Calculated properties

- Y2Pt4Ge3Si (space group P-4m2), neutral Ar interstitial, 30-atom cell: GGA-PBEsol N(E) within ~0.4 eV of E<sub>F</sub> 0.359 states/eV per atom
- MoCo<sub>3</sub> (space group Pmmn), (100) surface plane, 8.0 Å thick film: r2SCAN+rVV10 (remark: doubtful: it includes the strain energy of another functional's geometry) E<sub>surf</sub> 2.97 J m-2
- CaVO<sub>3</sub>, (100)-oriented film, thickness ~8 Å, Se replacing the outermost O atoms: GGA-PBEsol largest atomic spin magnetic moment 1.069 μ_B
- ZrCu<sub>2</sub>Ga (space group P6<sub>3</sub>/mmc), Zr-site Nb, substitution level 1/8: r2SCAN meta-GGA lattice constant a 4.150 angstrom, unit cell dimension c 8.037 angstrom, mean distance between the dopant and its 8 nearest neighbours 2.686 angstrom, atomic volume change ΔΩ/Ω<sub>0</sub> -0.913 %
- Ge<sub>2</sub>Si (space group C222<sub>1</sub>): HSE06 hybrid DFT computed width of the largest electronic gap close to E<sub>F</sub> 1.294 eV, computed E<sub>gap</sub> (HOMO-LUMO) 1.294 eV
- Ta<sub>4</sub>In (space group C2/m), (100) surface plane, 13.5 Å thick film: r2SCAN+SOC N(E) within ~0.2 eV of E<sub>F</sub> 1.090 states/eV per atom
- HfAuAg (space group P4/nmm), neutral Ag-on-Au antisite, 24-atom cell, from the pure elements: GGA-PBEsol formation energy 0.76 eV
- NbPtGe (space group P-6m2): SevenNet-l3i5 (machine-learned potential) formation enthalpy -0.44 eV/atom
- Ag<sub>2</sub>SO<sub>3</sub> (space group P2<sub>1</sub>/c), S-site Sb, substitution level 1/8: r2SCAN+rVV10 total magnetic moment per cell 0.974 μ_B, largest atomic spin magnetic moment 0.169 μ_B
- Sr2Sc2O5 (space group C2/m), (010) surface, 4.1 Å film: HSE06 hybrid DFT computed energy band gap 3.95 eV
- ordered W<sub>0.75</sub>Mo<sub>0.25</sub>Se<sub>2</sub> (space group P-6m2), Se-site Te (site 4 of 4), substitution level 1/24: r2SCANh computed width of the largest electronic gap close to E<sub>F</sub> 1.382 eV, computed E<sub>gap</sub> (HOMO-LUMO) 1.382 eV
- Ag<sub>7</sub>Cu (space group Fm-3m), Cu-site Au, substitution level 1/4: HSE06 hybrid DFT N(E) within ~0.4 eV of E<sub>F</sub> 0.226 states/eV per atom